Calculated properties

r²SCAN+rVV10 predicts that RbHg2Cl5 in No. 11 has a nearest neighbours (Hg–Cl) of 2.32 Å and a nearest neighbours (Rb–Cl) of 3.37 Å.
r²SCAN predicts that BiAmRu2O7 in No. 74 has a nearest neighbours (Ru–O) of 1.99 Å, a nearest neighbours (Am–O) of 2.22 Å and a nearest neighbours (Bi–O) of 2.25 Å.
r²SCAN+rVV10 gives BaNdAgTe2Se in No. 63 a nearest neighbours (Ag–Se) of 2.71 Å, a nearest neighbours (Ag–Te) of 2.79 Å, a nearest neighbours (Nd–Se) of 2.99 Å and a nearest neighbours (Ba–Se) of 3.29 Å.
r²SCAN gives ZrMo2O8 in P-3m1 a nearest neighbours (Mo–O) of 1.70 Å and a nearest neighbours (Zr–O) of 2.08 Å.
r²SCAN+U predicts that calcium chromite in No. 63 has a nearest neighbours (Cr–O) of 1.94 Å and a nearest neighbours (Ca–O) of 2.24 Å.
r²SCAN gives Fe3Al5 in No. 123 a nearest neighbours (Fe–Al) of 2.44 Å.
r²SCAN predicts that BaZn2Ga2 in No. 139 has a nearest neighbours (Zn–Ga) of 2.63 Å and a nearest neighbours (Ba–Ga) of 3.45 Å.
r²SCAN+rVV10 gives CsRb2Bi in Fm-3m a nearest neighbours (Cs–Rb) of 3.88 Å and a nearest neighbours (Rb–Bi) of 3.88 Å.
r²SCAN predicts that Cs2RuF6 in I4/mmm has a nearest neighbours (Ru–F) of 1.89 Å and a nearest neighbours (Cs–F) of 3.19 Å.
r²SCAN+rVV10 predicts that LuScO2I2 in C2/m has a nearest neighbours (Sc–O) of 2.07 Å, a nearest neighbours (Lu–O) of 2.20 Å, a nearest neighbours (Sc–I) of 2.89 Å and a nearest neighbours (Lu–I) of 3.00 Å.
r²SCAN predicts that Li2MgPd2ZnGa2 in P-4m2 has a nearest neighbours (Li–Ga) of 2.60 Å, a nearest neighbours (Li–Zn) of 2.60 Å, a nearest neighbours (Pd–Ga) of 2.63 Å, a nearest neighbours (Pd–Zn) of 2.63 Å and a nearest neighbours (Mg–Pd) of 2.69 Å.
r²SCAN gives Mn2Cu2Al3 in No. 65 a nearest neighbours (Cu–Cu) of 2.39 Å, a nearest neighbours (Mn–Cu) of 2.52 Å, a nearest neighbours (Cu–Al) of 2.56 Å and a nearest neighbours (Mn–Al) of 2.70 Å.
r²SCAN gives TiMo5Ga2 in P-4m2 a nearest neighbours (Ti–Mo) of 2.46 Å, a nearest neighbours (Mo–Mo) of 2.48 Å and a nearest neighbours (Mo–Ga) of 2.75 Å.
r²SCAN gives FeCo2Rh9 in No. 123 a nearest neighbours (Co–Rh) of 2.65 Å, a nearest neighbours (Rh–Rh) of 2.65 Å and a nearest neighbours (Fe–Rh) of 2.66 Å.
r²SCAN gives Cu3As in Pm-3m a nearest neighbours (Cu–As) of 2.62 Å and a nearest neighbours (Cu–Cu) of 2.62 Å.
r²SCAN gives Ni2RuPt in P4/mmm a nearest neighbours (Ni–Ru) of 2.54 Å and a nearest neighbours (Ni–Pt) of 2.63 Å.